* monoclinic SO₃ [P2₁/c, No. 14]: HSE06+D3(BJ) calculated widest gap near the Fermi level 7.778 eV, calculated gap between filled and empty levels 7.778 eV
* CaF2 [Pnma], Ba substituting for Ca, 25% Ba: HSE06 lattice constant a 6.219 Å, lattice constant b 3.760 Å, lattice constant c 7.266 Å, mean distance from the doped site to its 7 nearest neighbours 2.607 Å, change in volume per atom 12.60 %